tetragonal ordered BTa0.5Nb0.5O4 (space group I-4m2, tetragonal), Ta-site Sn (Sn_Ta), 1/4 substitution; PBE; substitution energy E_sub 6.93 eV
t-tellurium, I at a substitutional site (I_Te), 1/27 substitution; MACE-MPA-0 (machine-learned potential) (remark: doubtful); substitution energy E_sub -0.58 eV
PdSe2 (space group Pa-3), P substituting for Se, 1 in 16; PBE; substitution energy E_sub -0.15 eV
orthorhombic MnNbO4 (space group Cmmm, orthorhombic), Mn-site Ti (Ti_Mn), 1/4 substitution; PBE (remark: not the ground state); substitution energy E_sub -3.75 eV
β-lithium aluminide (space group Fd-3m, cubic), Li-site Cu (Cu_Li), 1/16 substitution; PET-MAD-S 1.6 (machine-learned potential); substitution energy E_sub 0.67 eV
TiSiC2 (space group P3m1), Bi substituting for Si (site 4 of 4), 1 in 12; r2SCAN; substitution energy E_sub 3.87 eV
CoNi3Si8 (space group Pmmm), As substituting for Si (next to 4 Ni), 1 in 16; PBEsol; substitution energy E_sub 1.04 eV
orthorhombic ordered Ge0.25Si0.75O2 (space group Cmmm, orthorhombic), Si-site Al (Al_Si) (site 2 of 2), 1/6 substitution; rSCAN (remark: doubtful: it includes the strain energy of another functional's geometry); substitution energy E_sub 0.88 eV
orthorhombic HfMoAs2 (space group Imm2, orthorhombic), As-site Se (Se_As) (next to 2 Hf and 4 Mo), 1/18 substitution; PBE (remark: doubtful: it includes the strain energy of another functional's geometry); substitution energy E_sub 0.12 eV
tetragonal PtCuAl4 (space group P4/mmm, tetragonal), Cu-site Co (Co_Cu), 1/4 substitution; PBE (remark: doubtful: it includes the strain energy of another functional's geometry); substitution energy E_sub -0.44 eV
rhombohedral ZrTiCSe (space group R3m, rhombohedral), Se-site Te (Te_Se), 1/7 substitution; SevenNet-l3i5 (machine-learned potential); substitution energy E_sub 1.56 eV
hexagonal SnMoS4 (space group P-6m2, hexagonal), Sn-site Bi (Bi_Sn), doped at 1 in 4, biaxially strained by -2% in the (0001) plane; PET-OMat-S (machine-learned potential) (remark: doubtful: it includes the strain energy of another functional's geometry); substitution energy E_sub 1.23 eV
rhombohedral AuSbTe2 (space group R3m, rhombohedral), Au-site Ag (Ag_Au), 1/7 substitution; PET-OMat-S (machine-learned potential) (remark: doubtful: it includes the strain energy of another functional's geometry); substitution energy E_sub 0.32 eV
trigonal TaWS2Se2 (space group P3m1, trigonal), S-site As (As_S) (next to 3 Ta), 1/8 substitution; PBE+D3(BJ); substitution energy E_sub 2.29 eV
tetragonal Co2HfSi2 (space group I4/mmm, tetragonal), Si-site Ge (Ge_Si), 1/10 substitution; RPBE (remark: doubtful: it includes the strain energy of another functional's geometry); substitution energy E_sub 0.89 eV
MgZn5O6 (space group P3m1), Ga substituting for Zn (site 2 of 5), 1 in 15; MACE-MPA-0 (machine-learned potential); substitution energy E_sub -0.30 eV
rhombohedral In2TeP (space group R-3m, rhombohedral), P-site Se (Se_P), 1/7 substitution; PBE; substitution energy E_sub -0.87 eV
Sc2Ge2Te5 (space group P-3m1), Sb substituting for Te (next to 3 Sc), 1 in 20; rev-vdW-DF2; substitution energy E_sub 1.95 eV
In4GaAs2Sb3 (space group Cm), Zn substituting for In (site 3 of 4), 1 in 12; LDA (remark: doubtful: it includes the strain energy of another functional's geometry); substitution energy E_sub 0.64 eV
cubic LiPd2Sn (space group Fm-3m, cubic), Pd-site Pt (Pt_Pd), 1/16 substitution; AM05 (remark: doubtful: it includes the strain energy of another functional's geometry); substitution energy E_sub 0.10 eV
ZnAl2O4 spinel (space group Fd-3m), In substituting for Al, 1 in 8; PET-MAD-S 1.6 (machine-learned potential); substitution energy E_sub 4.58 eV
monoclinic ordered Ga0.375Al0.625N (space group Cm, monoclinic), Ga-site Zn (Zn_Ga) (site 1 of 3), 1/6 substitution; PET-MAD-S 1.6 (machine-learned potential); substitution energy E_sub 2.23 eV
alpha-copper indium diselenide, In-site Ga (Ga_In), 1/8 substitution; r2SCAN; substitution energy E_sub 0.02 eV
fluorite-type AuGa2, Ga-site Hg (Hg_Ga), 1/16 substitution; MACE-MPA-0 (machine-learned potential); substitution energy E_sub 0.63 eV
trigonal Hf2CN (space group P-3m1, trigonal), Hf-site Bi (Bi_Hf), 1/18 substitution; PBE (remark: doubtful: it includes the strain energy of another functional's geometry); substitution energy E_sub 7.75 eV
β-ZnPd (space group P4/mmm, tetragonal), Pd-site In (In_Pd), 1/16 substitution; PET-OMAD-S (machine-learned potential); substitution energy E_sub 1.63 eV
MnP-type palladium monosilicide, Si-site Sb (Sb_Si), 1/16 substitution; r2SCAN (remark: doubtful: it includes the strain energy of another functional's geometry); substitution energy E_sub 1.00 eV
trigonal Cd3SSeTe (space group P3m1, trigonal), Cd-site In (In_Cd) (site 6 of 6), 1/18 substitution; PBEsol; substitution energy E_sub 0.65 eV
hexagonal molybdenum mononitride (MoN) (space group P6_3/mmc, hexagonal), Mo-site Nb (Nb_Mo) (site 1 of 2), doped at 1 in 16, biaxially strained by -0.8% in the (0001) plane; PBEsol; substitution energy E_sub -1.56 eV
willemite-II silicon nitride, N-site O (O_N), 1/16 substitution; MACE-MPA-0 (machine-learned potential); substitution energy E_sub -1.92 eV
orthorhombic TiTaAl4 (space group Amm2, orthorhombic), Al-site Pb (Pb_Al) (site 2 of 4), 1/24 substitution; PET-OMAD-S (machine-learned potential); substitution energy E_sub 2.06 eV
orthorhombic ordered W0.75Mo0.25O3 (space group Amm2, orthorhombic), O-site F (F_O) (site 4 of 5), 1/24 substitution; PBEsol; substitution energy E_sub -1.22 eV